Q: What does r²SCAN give for a Zn atom (bonded to 5 O; 3.98 Å from the defect) at an O vacancy holding one H (charge +1; as H on metal; the missing O was bonded to 1 Ga and 3 Zn; nearest metals Zn at 1.9 Å, Zn at 1.9 Å, Ga at 2.0 Å, Zn at 2.4 Å and Zn at 3.7 Å) in amorphous oxide of Ga and Zn in the atomic ratio 1:1 (remark: not checked against measurements; a learned potential made the glass; without the cell's charged background, about 0.2 eV higher per unit of positive charge; with the core hole its sign may differ)?
A: The initial-state Zn 1s core-level shift (CLS) from the mean Zn binding energy in the defect-free film is -0.14 eV and the initial-state chemical shift of the Zn 1s XPS binding energy from the same atom's defect-free value is 0.09 eV.

Q: What does HSE06 give for S_O-Zr_Si in quartz (SiO₂) (P3₂21, trigonal) (net spin 0 μB at charge +2 and 1 μB at charge +1, in a metastable form at charge +1) (remark: it has rearranged away from the named sites; a lower electronic state was found; such values missed their lab check)?
A: The reorganization energy in charge state +2, from the optimized geometry of charge state +1 is 2.79 eV and the reorganization energy in charge state +1, from the optimized geometry of charge state +2 is 3.61 eV.

Q: What does RPBE//r2SCAN+rVV10 give for the etch step (*Ge)(*Si)(*SiF)GeF + H(g) → (*Si)(*SiF)GeHF + *Ge• (H• breaking the Ge-Ge back bond) on F-terminated Si₀.₅Ge₀.₅(100)-(2×1) with one F per dimer atom (at a site with one Ge that starts bonded to F at 1.75, Si at 2.40, Si at 2.47 and Ge at 2.43 Å, whose 2.43 Å bond breaks, 1.22 nm² cell) (remark: not checked against measurements; one random arrangement of the alloy)?
A: The relative energy of the product (separated reactants = 0) is -0.96 eV and the reaction energy at the most favourable site found (product relative to separated reactants) is -1.03 eV.

Task: estimate the HSE06 on r2SCAN geometries result for an H atom (neighbours Zn at 1.66 Å (which has 3 O), In at 1.86 Å (5 O), Zn at 2.08 Å (3 O); nearest O at 2.43 and 2.50 Å) at an O vacancy holding two H (charge 0; as two H on metals; the missing O was bonded to 4 Zn; nearest metals Zn at 1.9 Å, Zn at 1.9 Å, Zn at 1.9 Å, Zn at 2.2 Å and Ga at 3.5 Å) in a-InGaZnO (In:Ga:Zn = 5:1:6) (remark: such values missed their lab check, which had only other elements; a learned potential made the glass).
Answer: ²H C_Q 0.075 MHz and asymmetry parameter of the nuclear quadrupole interaction 0.25